Calculated properties

| crystal | symmetry | system | method | remark | result |
|---|---|---|---|---|---|
| amorphous SiO2 with 4.1 OH per nm² | - | band of the antisymmetric C-H stretch of CH3 bonded to C (2 modes per cell) at the reacting site after the step (O)2Hf(NEtMe)2* + H2O → (O)2Hf(NEtMe)(OH)* + HNEtMe (earlier: Hf(NEtMe)4 binds at O-H and loses NEtMe as HNEtMe, then the grafted group loses NEtMe as HNEtMe to another O-H), 1.5 nm² cell | r²SCAN+rVV10 | one small patch, and a learned potential made the glass; the product may have lower forms | bond length averaged over the stretching bonds 1.093 angstrom; Cartesian force constant of the bonded pair projected onto the bond axis 30.0 eV/Å² |
| amorphous SiO2 with one OH group to six Si (modelled as Si36O75H6) | - | one NO molecule, at one cell's bottleneck, centred 1.18 Å from the nearest atom of the undisturbed glass, closest contact O to H 2.03 Å | r²SCAN+rVV10 | not checked against measurements; the glass is a bond-switching model; the search can miss sites where the gas takes an electron or reacts; what the saddle joins is unconfirmed; the top is approximate, as no saddle converged | permeation energy barrier ΔE_perm (top of the easiest pathway through the glass, with the free gas as zero) 0.47 eV; activation energy for diffusion, from the most stable site to the top of the easiest path through the glass 0.83 eV; ZPE-corrected minus uncorrected permeation barrier 0.04 eV |
| vanadium nitride | P-6m2, no. 187 | Be(V) center | optB86b-vdW on r²SCAN geometries | not checked against measurements; a structure wasn't relaxed in its final electronic state | dissolution energy of Be with elemental bulk Be and V as reference states 3.51 eV |
| one O atom on free-standing graphene with a four-atom hole (one C and its three neighbours) whose 6 rim atoms each carry one H | - | - | HSE06-D3(BJ) on r²SCAN+rVV10 geometries | barely checked against measurements | binding energy at the most stable site (relative to the free atom, positive if bound) 4.55 eV; deepest-site energy with respect to half an O2 molecule -1.87 eV; energy of the deepest site relative to adsorption on the pristine sheet -2.95 eV |
| SiGe (F-43m) with V on 1.56% of the Si sites (3.7×10²⁰ cm⁻³) | - | ordered alloy, periodic array of neutral dopants, at the undoped r2SCAN lattice, no spin-orbit coupling | TASK on r²SCAN geometries | the same calculation in HSE06 missed its lab check | m*_h,opt 0.359 m0; unscreened free-carrier plasma energy 1.19 eV |
| bare tetragonal SrTiO3(001), TiO2-ended | - | ordered monolayer of the thiol C4H10S (R-SH → RS* + H*, R = butyl, H* on a surface anion), molecules packed at 3.3 per nm², 1 to a cell | rev-vdW-DF2 | this kind of calculation missed its lab check; such changes were mostly too negative | vacuum level shift ΔE_vac on coating, excluding band bending 0.27 eV |
| [Ba(C2H6O7P2)(H2O)7] (solvent: water) | - | tricapped trigonal prismatic, singlet, ligand bound by 2 phosphoryl O, protonated at alcohol O and phosphoryl O ×2; ligand, in any protonation state: 1-hydroxyethane-1,1-diphosphonate | B3LYP-D4/C-PCM with no outer waters | - | shortest interatomic distance from Ba to the ligand's phosphoryl O 2.699 angstrom; longest Ba–phosphoryl O bond length 2.821 angstrom; length of the shortest Ba–OH₂ bond 2.844 angstrom; longest Ba–water bond distance 2.981 angstrom |
| homogeneous gas-phase protolytic reaction between MoOCl3I and HI producing MoOCl2I2 and HCl | - | - | r²SCAN-D4//ωB97X-D3(BJ) | the same calculation in ωB97M-V missed its lab check on activation energies | activation enthalpy at 298 K relative to the separated reactants on the singlet surface 37.0 kJ/mol |
| bare β-Si3N4(0001) | - | F atom (bonded to Si of the surface; one of 3 alike) of reacted ClF3 (split into Cl (on N) and 3 × F (on Si)), coverage 0.67 per nm² | HSE06 ΔSCF on r²SCAN+rVV10 geometries | its lab check passed, but had no case like this; the surface is metastable, as it has a lower form; other products may be lower | BE(F 1s) relative to E_vac of the surface prior to adsorption (single-line experimental calibration) 691.53 eV |
| non-crystalline In-Zn oxide of metal composition In:Zn = 1:3 | - | O atom (neighbours Zn at 1.95 Å (which has 4 O), Zn at 2.05 Å (5 O), In at 2.14 Å (4 O), In at 2.27 Å (6 O); 1.93 Å from the defect) at an O vacancy (charge +2; the missing O was bonded to 1 In and 3 Zn; nearest metals Zn at 2.3 Å, In at 2.3 Å, Zn at 2.6 Å, Zn at 2.7 Å and Zn at 2.7 Å), spectral broadening 1 eV, measured ZnO peak used as the energy calibration standard | r²SCAN with half a core hole | such values missed their lab check; a learned potential made the glass | O K-edge absorption onset at a cross section of 0.25 Mb 531.36 eV; intensity-weighted mean energy of the O K-edge absorption (528–548 eV) 538.51 eV; energy position of peak 1 of 3 in the O K-edge X-ray absorption near-edge structure 534.6 eV; O K-edge absorption peak energy (2nd of 3 peaks) 541.1 eV; E_peak (O K-edge absorption, peak 3 of 3) 544.5 eV |
| bixbyite indium oxide | - | Mo(In) center, charge +1, spin 1, on the In site with 6 O at a mean 2.19 Å, about C2 symmetry, nucleus: In with 6 O at 2.17 to 2.27 Å, 3.38 Å from the atom with the most spin, mean of 2 alike | PBEsol on HSE06 geometries | - | quadrupolar coupling constant C_Q of ¹¹⁵In 170 MHz; local spin population from Voronoi analysis 0.018 electrons |
| intergranular diffusion of S along the Σ9 (221)[1-10] symmetric tilt boundary in fcc Rh | - | - | GGA-PBEsol | the same calculation in r2SCAN missed its lab check | relative energy of substitutional S, referenced to the most stable S state there 0.39 eV; energy of the S–vacancy pair on the Rh lattice sites above the S ground-state configuration there 1.28 eV; excess energy of interstitial or interstitialcy S over the most favorable S state there 0.00 eV |
| substrate-free Hf0.5Zr0.5O2 film with a thickness of 6 cation layers, cut parallel to the (100) plane of the polar Pca21 crystal | - | spontaneous polarization along c, alternate-plane Hf/Zr ordering, 1×2 surface cell, unterminated, 2 Dy_Hf and 1 V_O in a 51 Å² cell, dopants in the central cation layers | one-shot HSE06 on r²SCAN+rVV10 orbitals and geometries | not checked against measurements; the doped film is only metastable; includes a rearrangement of a face | Dy solution energy with bixbyite Dy2O3 as the Dy source and monoclinic HfO2 as the sink 0.563 eV per Dy |
| amorphous MgSiO3 | - | reaction Mg-O + NH3 → Mg-NH2 + H-O of one molecule with one Mg-O bond, at one 2.19 Å bond picked as typical, with the attacked Mg bonded to 6 O, and the leaving O to 1 Si and 3 Mg at angles of 90°, 90° and 99° to the bond, with the molecule beside it, before it reacts | r²SCAN+rVV10 | a learned potential made the glass; other bonds change too | net charge on the attacked Mg by Bader partitioning 1.73 e; Bader charge of the leaving oxygen -1.64 e; AIM charge on the nitrogen atom from the reactant molecule -1.41 e; transferred-H Bader charge 0.44 e |
| fluorine-terminated m-HfO2(001) with a bridging F density of 7.6 nm⁻² | - | Hf atom (bonded to 4 N, and to O and F of the surface) of intact adsorbed Hf(NMe2)4, adsorbed at an areal density of 0.95/nm² | PBEsol ΔSCF on r²SCAN+rVV10 geometries | its lab check passed, but had no case like this; one of several forms of this termination; the surface is metastable, as it has a lower form; less sure for a transition metal in a compound | Hf 4f7/2 chemical shift referenced to the substrate's own Hf 4f7/2 line -0.90 eV |
| hydroxylated monoclinic ZrO2(-111) (bridging OH density 4.5 nm⁻²) | - | band of the O-H stretch of OH bonded to Hf and two Zr (one mode per cell) at the reacting site before the step O-HfCl3* + H2O → O-HfCl2(OH)* + HCl (earlier: HfCl4 binds at O-H and loses Cl as HCl), cell area 1.3 nm² | GGA-PBEsol | not checked against measurements; rough, from few k-points | IR band intensity per simulation cell (sum over both field directions parallel to the surface) 4.0 km/mol |
| P-doped GaSb (F-43m, 5.5×10²⁰ cm⁻³, 3.12% of Sb sites substituted) | - | neutral dopant repeated periodically, cell clamped at the dopant-free r2SCAN+rVV10 lattice, SO coupling ignored | TASK on r²SCAN geometries | not checked against measurements | folding-corrected conduction band slope dE/dk relative to the undoped band's, at the energy one electron per dopant would fill up to 0.97; Bloch spectral weight of the unfolded CB where E_F would lie if each dopant donated one electron 88 %; proportion of conduction-band wavefunction weight on P sites at E_F assuming one electron per dopant 3.3 %; projection of the pristine host conduction band onto the atom the dopant replaces, at the Fermi energy assuming one electron per dopant 1.6 % |
| Pt hopping along the Cu/TiN coincidence interface (Cu(111) ∥ TiN(111), N-terminated) | - | 4:3 heterointerface supercell, azimuthal angle 30°, misfit strain of -2.4% and -2.4% accommodated in TiN | GGA-PBEsol | the same calculation in r2SCAN missed its lab check; an idealized interface | activation energy Q for diffusion parallel to [-101], incl. any defect formation 2.07 eV; activation energy Q for diffusion parallel to [1-21], incl. any defect formation 2.07 eV; change in diffusion activation energy from bulk to boundary (direction of lowest activation energy) -0.35 eV; segregation-corrected activation energy difference, Q_gb + E_seg − Q_bulk (easiest direction) -0.36 eV |
| homogeneous gas-phase protolytic reaction between Mo(OH)3Cl2 and H2O producing Mo(OH)4Cl and HCl | - | - | ωB97X-D3(BJ) | - | molar activation entropy from infinitely separated reactants along the doublet reaction path at 1 bar and 298 K -154.8 J/(mol K); ZPE(TS) − ΣZPE(isolated reactants) for the doublet path -1.1 kJ/mol |
| a Ga vacancy near the interface of HfO2 on GaAs(110) | - | 5.0 Å into the GaAs from interface 2, the lower (110) face of GaAs against HfO2, at a site bonded to 4 As | r²SCAN | one site in one model; the same calculation in HSE06 missed its lab check | (-2/-3) charge transition level above the VBM of GaAs 0.52 eV |
| 4H-SiC | P63mc | Si on C's site next to interstitial F, in its lowest form at each charge | DD-r²SCAN | not checked against measurements | P_min (q = +1, E_F at VBM), lowest principal value of the elastic dipole tensor P_ij (P > 0 for expansion) 28.6 eV; median eigenvalue of P_ij for q = +1 and E_F = E_v (positive = lattice expansion) 31.1 eV; largest principal elastic dipole component, q = +1, Fermi level referenced to and set at the VBM (positive sign for lattice dilation) 38.5 eV |
| excess In atom in non-crystalline LaAlO3 | - | in the 0 charge state, mean over the most stable site of each cell | HSE06 on r²SCAN geometries | not checked against measurements; a learned potential made the glass; charge or spin leaves the guest in some cells | E_sol (ref. free In atom) 0.49 eV |
| non-crystalline In-Zn oxide of metal composition In:Zn = 1:5 | - | O atom (bonded to 1 In and 3 Zn at 2.00 to 2.08 Å), pristine structure from quench run 6 | HSE06 on r²SCAN geometries | such values missed their lab check; a learned potential made the glass | electric quadrupole coupling constant C_Q of the O-17 nucleus -2.63 MHz |
| alpha-alumina | - | Ta(i) center, charge +1, spin 1, about S6 symmetry, nucleus: Al with 6 O at 1.83 to 1.98 Å, 3.69 Å from the atom with the most spin, mean of 6 alike | HSE | the isotropic part lacks core polarization | aluminum-27 A-tensor principal value closest to zero 6.31 MHz; aluminum-27 A-tensor principal value ranked second by magnitude 6.32 MHz; largest-magnitude principal component of A(²⁷Al) 8.14 MHz |